Simulation summary

Compound, System, Method, Remark, Shortest edge length of the pseudo-cubic unit cell [Å], "Pseudocubic lattice parameter bpc, with apc ≤ bpc ≤ cpc [Å]", Largest pseudocubic lattice parameter [Å]
gadolinium-doped tetragonal HfO2 (space group P42/nmc) with Gd on 6.25% of its cation sites and compensating vacancies on 1.56% of its O sites, "0% biaxial strain relative to the polar phase's (001) plane, lowest-energy orientation for this phase, one Hf30Gd2O63 SQS cell", DFT-LDA, "not checked against measurements; the tetragonal cell is distorted, and is tetragonal only on average", 4.996, 5.046, 5.199
"In/Nb-codoped HfO2 in the antipolar Pbca phase, 12.5 cation% In and 12.5 cation% Nb", "fully relaxed, single Hf24In4Nb4O64 SQS", DFT-LDA, not checked against measurements, 4.943, 5.003, 5.172